With PBEsol, we obtain for SbCoS₃ in P4mm, no. 99 (P = 7.5 GPa) a lattice parameter along the a axis of 4.103 Å, a lattice parameter c of 5.022 Å, a ρ_calc of 5.438 g/cm³, an average nearest-neighbour interatomic distance of 2.231 Å, a d_min(Sb–first shell) of 2.658 Å and a maximum first-shell Sb–neighbour separation r_max of 2.658 Å.
With PBEsol, we obtain for LaY₃N₄ in Cmmm, no. 65 a mean atomic volume of 15 Å³/atom.
With PBE, we obtain for MgZnO2 in P4/mmm (-2.25% biaxial strain in the (100) plane) a lattice parameter c of 4.193 Å, a ρ_calc of 5.250 g/cm³, an average nearest-neighbour interatomic distance of 2.097 Å, a d_min(Zn–first shell) of 2.097 Å, a maximum first-shell Zn–neighbour separation r_max of 2.143 Å and a strain perpendicular to the (100) plane of 1.571 %.
With PBE+D3(BJ), we obtain for CdSiN₂ in R3m, no. 160 (lattice parameters set to ZnSiN₂ values) a stiffness matrix element C11 of 38.69 GPa, a stiffness matrix element C12 of 502.5 GPa, a stiffness matrix element C13 of 270.3 GPa, a stiffness matrix element C33 of 535.1 GPa and a stiffness matrix element C44 of -352.0 GPa.